Simulation summary

Meep, on PBEsol gives Al₃Mg₉Sr [C2/m, no. 12] (gap: HSE06, wavelength: 365, period: 100, width: 30, height: 150) a wire-grid extinction ratio at 365 nm of 21.8 dB and a wire-grid transmittance at 365 nm of 79 %.
DD-RSH-CAM with spin-orbit coupling gives Al₂InP₃ [Cc, no. 9] a calculated band gap of 2.44 eV.
r²SCAN predicts that Al₂Zn₃Ag₄ [P1̄, no. 2] has a bulk modulus of 105 GPa.
r2SCAN+rVV10 predicts that AlZnSbS [R3m, no. 160] has a volume of 24.4 Å³/atom.
DD-r2SCANH with spin-orbit coupling predicts that ZnCu₂SiTeS₃ [Cm, no. 8] has a calculated band gap of 1.99 eV.
PBEsol gives the (21-32) surface of LuCo3Be2 [P6/mmm] a surface energy of 2.58 J/m2.
r2SCAN+U with independent particles and HSE06's gap gives Sr2V3O9 [Cc] (gap: HSE06, wavelength: 270, thickness: 500) a spread of the onset of absorption between polarisations of 0.59 eV, an absorption coefficient at 270 nm of 10.25 per μm, a limiting solar efficiency of a film 500 nm thick of 0.7 %, an electronic permittivity by independent particles of 4.09 and a Abbe number of 26.3.
r2SCAN with the gap of HSE06, with independent particles predicts that Sr2TbRuO6 [P21/c] has a film's extinction coefficient k at 365 nm of 0.53 and a film's refractive index n at 365 nm of 2.39.
r²SCAN predicts that Ti₂Zr₂N₃ [C2/m, no. 12] has a magnetic moment of 0.00 μB/atom.
r²SCAN predicts that a (303̄1)-oriented InNi₃Ge₂ surface [P6/mmm, no. 191] (no spin) has a work function of 4.67 eV.
Meep, on r2SCAN+rVV10 gives chalcopyrite SnZnAs₂ (gap: own) a mask's difference in best focus between two pitches of 10.9 nm and a contrast of the mask's dense lines of 92.0 %.
r²SCAN predicts that PrAsTe [Pnma] has a lattice thermal conductivity in its best direction at 300 K by the Boltzmann equation in r2SCAN of 6.35 W/(m K).
ensemble Monte Carlo (on r2SCAN's valleys corrected by HSE06) predicts that MgGeAs2 [I-42d] has a field at which electrons reach 90% of their maximum velocity of 5.3 kV/cm, a mean energy of electrons at 100 kV/cm of 0.371 eV and a mean velocity of electrons over their first 50 nm at 100 kV/cm of 1.33 10⁷ cm/s.
r²SCAN predicts that a (001)-oriented Mo₂RuSe₄ surface [P1̄, no. 2] has a surface energy of 0.26 J/m2.
r2SCAN+U+rVV10 gives TiGe₂O₆ [P4₂/mnm, no. 136] a formation energy of -2.37 eV/atom.
an optimally tuned hybrid with spin-orbit coupling predicts that CdCu₂SiSe₄ [Pmn2₁, no. 31] has a calculated band gap of 1.73 eV.